At the SevenNet-0 (machine-learned potential) level, La on the Y site in Y2Pd4InGe3 (space group C222) (1/6 substitution) shows a substitution energy of -0.30 eV. At the DFT (PBEsol) level, Sc substituting for Pt (next to 12 Pt) in Pt7Cu (space group Fm-3m) (1 in 28) shows a substitution energy of -3.51 eV. According to WC, Te on the Sb site (site 2 of 4) in CdGa4Sb4Se (space group Cm) (1/12 substitution) (remark: doubtful: it includes the strain energy of another functional's geometry) has a substitution energy of 0.22 eV. At the r²SCAN-L level, Hg substituting for Zn (site 2 of 2) in ZrPd5Zn4 (space group P4/mmm) (1 in 16) (remark: doubtful: it includes the strain energy of another functional's geometry) shows a substitution energy of 1.28 eV.